First-principles data

(0001)-oriented beta-Si3N4 with surface concentrations of 6.0 NH2/nm2 and 6.0 NH/nm2, reaction N-H* + SiHMe(OEt)2 → N-SiHMe(OEt)* + EtOH (first ligand exchange), cell area 1.50 nm² | HSE06-D3(BJ)//r2SCAN+rVV10 (remark: r2SCAN+rVV10 missed its lab check on barriers; a higher saddle may lie on the way) | activation barrier (from the adsorbed state) 1.32 eV | transition-state energy (relative to the separated reactants) 0.54 eV | reverse barrier (from the adsorbed products) 0.77 eV | overall barrier (largest rise from any state to a later one, desorption included) 1.32 eV
amorphous SiO2 with an areal fluorine density of 4.1 atoms/nm², etch step (*O)2SiF2 + ClF3(g) → (*O)SiF3 + *OClF2 (ClF3 breaking the Si-O back bond), 1.45 nm² slab cell, reaction at the Si with starting bonds of 1.56 and 1.58 Å to F and 1.60 and 1.61 Å to O, of which the 1.61 Å one is cleaved | rev-vdW-DF2//r2SCAN+rVV10 (remark: r2SCAN+rVV10 missed its lab check on barriers; a lower path may exist; one patch of a glass that a learned potential made; one site of one small amorphous model; the surface is metastable, as it has a lower form) | activation barrier (from the adsorbed state) 0.80 eV | transition-state energy (relative to the separated reactants) 0.37 eV | reverse barrier 0.55 eV | overall barrier (largest rise from any state to a later one) 0.80 eV
bare GeO2 rutile (110), etch step ClF3(g) → ClF2 (on 1 O) + F (on 1 Ge) (ClF3 breaking its Cl-F bond), cell area 1.07 nm² | r2SCAN+rVV10 (remark: not checked against measurements; no saddle was found; sensitive to the slab's thickness; the barrier from the intact adsorbed state is unknown) | activation barrier (from the start of the path) 0.00 eV
hydrogen-passivated Si(100)-2×1 surface with one H bonded to each dimer Si atom, reaction Si-H* + Ge(NMe2)4 → Si-Ge(NMe2)3* + HNMe2 (ligand exchange on a hydrogen-ended surface), cell area 1.18 nm² | HSE06-D3(BJ)//r2SCAN+rVV10 (remark: not checked against measurements) | activation barrier (from the adsorbed state) 0.86 eV | transition-state energy (relative to the separated reactants) 0.10 eV | reverse barrier (from the adsorbed products) 1.41 eV | overall barrier (largest rise from any state to a later one, desorption included) 0.86 eV
Ge(100)-(2×1), with one Cl on each dimer atom, etch step (*Ge)2GeCl2 + H2O(g) → (*Ge)GeCl2(OH) + *GeH (H2O breaking the Ge-Ge back bond; once the site has reacted with 1 Cl2), 1.28 nm² cell | rev-vdW-DF2//r2SCAN+rVV10 (remark: r2SCAN+rVV10 missed its lab check on barriers; a higher saddle may lie on the way; includes the strain of a crowded layer; the saddle covers only a later part of the step) | activation barrier (from the adsorbed state) 0.70 eV | transition-state energy (relative to the separated reactants) 0.28 eV | overall barrier (largest rise from any state to a later one) 0.70 eV
AlN(10-10) passivated with NH2 on Al and H on N, one on each top-layer atom, reaction N-H* + AlBr3 → N-AlBr2* + HBr (first ligand exchange), 0.93 nm² supercell | rev-vdW-DF2//r2SCAN+rVV10 (remark: r2SCAN+rVV10 missed its lab check on barriers) | activation barrier (largest rise from a minimum to a saddle) 0.52 eV | reverse barrier (largest rise from a minimum to a saddle) 0.59 eV
hexagonal La2O3(0001) hydroxylated to 10.0 OH/nm², reaction O-H* + O-La(C5H5)2* → (O)2La(C5H5)* + CpH (later ligand exchange; following O-H* + LaCp3 → O-La(C5H5)2* + CpH; the grafted La is bonded to one O and two OH of the surface), 1.20 nm² supercell | RPBE//r2SCAN+rVV10 (remark: r2SCAN+rVV10 missed its lab check on barriers) | activation barrier 0.93 eV | reverse barrier (from the adsorbed products) 0.14 eV | overall barrier (largest rise from any state to a later one, desorption included) 0.93 eV
bare r-SnO2(110) (r = rutile), ligand transfer O* + SiF4 → O-SiF3* + F*, which hands F to a top Sn atom (originally bonded to 5 O), 1.29 nm² supercell | r2SCAN+rVV10 (remark: not checked against measurements; sensitive to the slab's thickness) | activation barrier (from the adsorbed state) 0.01 eV | transition-state energy (relative to the separated reactants) -0.97 eV | reverse barrier 0.90 eV | overall barrier (largest rise from any state to a later one) 0.01 eV